ωB97M-V//ωB97X-D3(BJ) run on the gas-phase dissociation SiMe2(tBu)⁺ → SiMe(tBu) + CH3⁺ (remark: not checked against measurements) finished: dissociation energy D_0 = 6.46 eV
PBEsol ΔSCF on r²SCAN+rVV10 geometries run on (2×2)-O_fcc/Ir(111) at θ_O = 0.25, C atom (in C6H19N3Si; bonded to 3 H and N; one of 6 alike) of reacted SiH(NMe2)3 (rearranged), 0.98 nm⁻² coverage (remark: its lab check passed, but had no case like this; other products may be lower) finished: BE(C 1s) relative to the Fermi edge with single-line experimental calibration = 285.53 eV
rev-vdW-DF2 run on Cl adatom on Rh(111) already carrying 9.9 O atoms/nm², supercell area of 1.01 nm² (remark: the layer rearranges into a higher form than its reference, and a lower one may exist; the search may have missed a lower arrangement of the layer) finished: total net Bader charge summed over the adsorbate atoms = -0.31 e, change in surface work function after adsorption = 0.18 eV, upper end of the adsorbate's harmonic vibrational spectrum = 299 1/cm
r²SCAN molecular dynamics run on monolayer WS2, recoil ejection of S from the surface, kick 25° from the outward normal at a random open azimuth to the S atom, which has 3 S-W bonds to the surface and is outermost, 1.39 nm² cell at 0 K, one trajectory after a recoil of 6.614 eV finished: E_kin,⊥ of the S atom at 10.34 fs = 3.85 eV, E_kin,⊥ of the S atom at 21.75 fs = 1.91 eV, E_kin,⊥ of the S atom at 43.32 fs = 0.45 eV, E_kin,⊥ of the S atom at 77.3 fs = 0.25 eV, E_kin,⊥ of the S atom at 124.01 fs = 0.18 eV, E_kin,⊥ of the S atom at 174.97 fs = 0.13 eV
r2SCAN run on amorphous oxide with a metal composition of In:Ga:Zn = 2:3:1, In atom (neighbours O at 2.05, 2.09, 2.13, 2.34 and 2.38 Å; nearest metal Ga at 3.18 Å; 2.23 Å from the defect) at an O vacancy (charge +1; the missing O was bonded to 2 In and 2 Ga; nearest metals Ga at 1.8 Å, Ga at 2.1 Å, In at 2.2 Å, In at 2.5 Å and Zn at 3.3 Å) (remark: a learned potential made the glass; this form is never the stable one in HSE06) finished: s contribution to the local spin moment in the PAW sphere = 0.005 electrons, p component of the local spin magnetization in the PAW sphere = 0.003 electrons, d spin density integrated over the atom's PAW sphere = 0.002 electrons
B2GP-PLYP-D3(BJ)//ωB97X-D3(BJ) run on the gas-phase dissociation Rh(NMe2) → Rh + NMe2 (remark: not checked against measurements; a ground state's spin is unsure; an atom's spin-orbit lowering may be too small) finished: bond cleavage energy at 0 K = 2.20 eV
transition-state theory on r²SCAN on r²SCAN+rVV10 geometries run on amorphous fluorinated silicon oxide (SiOF) with 7 at.% fluorine (simulation cell Si36F8O68), one triplet O2 molecule (remark: not checked against measurements; the glass is a bond-switching model; the search can miss sites where the gas takes an electron or reacts; uncertain by an order of magnitude or more; a real film may be far more permeable; in some cells the top is approximate, as no saddle converged) finished: median log10 gas permeability over 5 cells (mol·m⁻¹·s⁻¹·Pa⁻¹, dilute limit, 25 °C) = -24.7, median log10 gas permeability over 5 cells (mol·m⁻¹·s⁻¹·Pa⁻¹, dilute limit, 200 °C) = -21.1, median log10 gas permeability over 5 cells (mol·m⁻¹·s⁻¹·Pa⁻¹, dilute limit, 400 °C) = -19.2, median log10 gas permeability over 5 cells (mol·m⁻¹·s⁻¹·Pa⁻¹, dilute limit, 900 °C) = -17.2
transition-state theory on HSE06-D3(BJ)//r²SCAN+rVV10 (no better than guessing on published processes) run on amorphous MoO3 with 4.1 OH per nm² (a model of molybdenum's native oxide) versus amorphous SiO2 with 4.1 OH per nm², initial uptake of bis(cyclopentadienyl)dimethylhafnium with no inhibitor, precursor at 10 Pa (remark: r2SCAN+rVV10 missed its lab check on sticking probabilities; first steps on ideal surfaces, not a film's selectivity; one patch of a glass that a learned potential made; the slab has a lower form; this approach missed its lab check on selectivity; uptake on oxidised Mo may be too high) finished: log10 of the uptake rate ratio, surface-oxidized Mo versus SiO2, 150 °C = 0.0, log10 of the uptake rate ratio, surface-oxidized Mo versus SiO2, 250 °C = 0.0, log10 of the uptake rate ratio, surface-oxidized Mo versus SiO2, 350 °C = 0.1